Simulation summary

Compound  Case  Functional  Remark  Electric quadrupole coupling constant C_Q of the O-17 nucleus [MHz]  EFG asymmetry parameter η
InGaZnO4 in the amorphous state  O atom (bonded to 1 In, 1 Ga and 1 Zn at 1.80 to 2.02 Å), pristine, quenched model 3  r2SCAN  such values missed their lab check; a learned potential made the glass  5.20  0.22